Computed values

HfSn2GeO8 (space group P-4m2), V_{O} (q = 0) (next to 1 Hf and 2 Sn), 24-atom cell, from the pure elements by r²SCAN → energy of formation 4.46 eV
TiNb2Mo4Al (space group R-3m), Al_{Nb} (q = 0), 32-atom cell, from the pure elements by PET-MAD-S 1.6 (machine-learned potential) → energy of formation 0.44 eV
Sc3InAl3N7 (space group Cm), O_{i} (q = 0), 42-atom cell, from the pure elements by GGA-PBEsol → energy of formation 0.06 eV
Ba3Sc2ZrO9 (space group P-3m1), neutral O interstitial, 30-atom cell, from the pure elements by GGA-PBEsol → energy of formation 0.62 eV
Ba2UCu2S5 (space group C2/m), neutral Cu-on-S antisite (site 1 of 3), 30-atom cell, from the pure elements by GGA-PBEsol → energy of formation 4.09 eV
Y5ScCu4 (space group P4/mmm), neutral Sc-on-Cu antisite (site 1 of 2), 40-atom cell, from the pure elements by r²SCAN → energy of formation 1.63 eV
Ti2Se3 (space group P21/m), V_{Se} (q = 0) (3-fold site), 30-atom cell, Se-rich by HSE (remark: doubtful: it includes the strain energy of another functional's geometry) → energy of formation 3.33 eV
LaHf2Ir2 (space group I4/mmm), neutral Ir vacancy, 25-atom cell, from the pure elements by r²SCAN → energy of formation 4.35 eV
Tl2PdClBr3 (space group Amm2), V_{Br} (q = 0) (site 2 of 2), 28-atom cell, from the pure elements by SevenNet-l3i5 (machine-learned potential) → energy of formation 1.36 eV
Sr2Au3Ga6 (space group P31m), neutral Sr vacancy, 33-atom cell, from the pure elements by HSE (remark: doubtful: it includes the strain energy of another functional's geometry) → energy of formation 3.13 eV
Z phase (NbCrN), V_{N} (q = 0), 24-atom cell, from the pure elements by HSE (remark: doubtful: it includes the strain energy of another functional's geometry) → energy of formation 2.84 eV
CuAlSnSe4 (space group Imma), Sn_{Cu} (q = 0), 28-atom cell, from the pure elements by GGA-PBEsol → energy of formation 1.20 eV
Zr2InGa2 (space group P4/mbm), Zr_{i} (q = 0), 30-atom cell, from the pure elements by HSE (remark: doubtful: it includes the strain energy of another functional's geometry) → energy of formation 0.35 eV
Y3Al2 (space group P4/mbm), H_{i} (q = 0), 30-atom cell, Al-rich by mBEEF (remark: doubtful: it includes the strain energy of another functional's geometry) → energy of formation -0.92 eV
Cd5ZnSe4Te2 (space group Cm), V_{Cd} (q = 0) (site 4 of 5), 36-atom cell, from the pure elements by HSE (remark: doubtful: it includes the strain energy of another functional's geometry) → energy of formation 4.08 eV
RbNa2Au3Bi2 (space group R-3m), neutral Na vacancy, 32-atom cell, from the pure elements by r²SCAN (remark: doubtful) → energy of formation 1.25 eV
RhPd4Cu5 (space group P4/mmm), neutral Cu-on-Pd antisite (site 1 of 2), 40-atom cell, from the pure elements by r2SCAN+rVV10 (remark: doubtful: it includes the strain energy of another functional's geometry) → energy of formation 0.19 eV
CaAuAs (space group P31m), V_{As} (q = 0) (next to 3 Au and 6 Ca), 27-atom cell, from the pure elements by optPBE-vdW (remark: doubtful: it includes the strain energy of another functional's geometry) → energy of formation 2.00 eV
TiPdNiSn (space group F-43m), Ni_{Pd} (q = 0), 32-atom cell, from the pure elements by MS2 (remark: doubtful: it includes the strain energy of another functional's geometry) → energy of formation 0.37 eV
MgSc2Al9 (space group P4/mmm), Al_{Sc} (q = 0), 48-atom cell, from the pure elements by r²SCAN → energy of formation 2.43 eV
Mg2Zr2Ti (space group I4/mmm), Zr_{i} (q = 0), 65-atom cell, from the pure elements by r²SCAN → energy of formation 3.05 eV
ordered Mg0.5Zn0.5Ni2 (space group F-43m), Ni_{Zn} (q = 0), 24-atom cell, from the pure elements by DFT-LDA (remark: doubtful: it includes the strain energy of another functional's geometry) → energy of formation 0.93 eV
Mn4AuC2As (space group P-6m2), neutral Mn vacancy (site 2 of 2), 32-atom cell, from the pure elements by HSE (remark: doubtful: it includes the strain energy of another functional's geometry) → energy of formation 1.99 eV
W4C3 (space group R-3m), C_{i} (q = 0), 28-atom cell, C-rich by r²SCAN → energy of formation 0.14 eV
Zr5RuSb3 (space group P63/mcm), V_{Ru} (q = 0), 36-atom cell, from the pure elements by r2SCAN+SOC (remark: doubtful: it includes the strain energy of another functional's geometry) → energy of formation 0.37 eV
GaAl5N4P2 (space group Cm), neutral Al vacancy (site 3 of 5), 24-atom cell, from the pure elements by r²SCAN → energy of formation 4.74 eV
Pb7SnS8 (space group P4/mmm), S_{Pb} (q = 0) (site 4 of 4), 32-atom cell, from the pure elements by MACE-MPA-0 (machine-learned potential) (remark: doubtful: the cell's symmetry or starting geometry may have kept it from a lower structure) → energy of formation 3.56 eV
La2AlGe2 (space group P4/mbm), neutral H interstitial, 30-atom cell, from the pure elements by HSE (remark: doubtful: it includes the strain energy of another functional's geometry) → energy of formation -0.13 eV
HgZn3S2Se2 (space group P3m1), Se_{S} (q = 0) (site 2 of 4), 48-atom cell, from the pure elements by r²SCAN → energy of formation 0.22 eV
Mg2TiPd9 (space group P4/mmm), neutral Ti-on-Pd antisite (site 1 of 4), 48-atom cell, from the pure elements by r2SCAN+D3(BJ) (remark: doubtful) → energy of formation -0.73 eV
LaYAsSb (space group R3m), Y_{La} (q = 0), 28-atom cell, from the pure elements by PET-OMat-S (machine-learned potential) → energy of formation 0.19 eV
Pd3Cu3Ga2 (space group Pmmm), Pd_{Ga} (q = 0), 32-atom cell, from the pure elements by SevenNet-0 (machine-learned potential) → energy of formation 0.75 eV